{"formula": "PtNbS₂Se₂", "sg": "Pm, monoclinic", "case": "at 3 GPa", "xc": "LDA", "near-Fermi-level density of states (DOS, window half-width ≈ 0.2 eV) [states/eV per atom]": 0.489}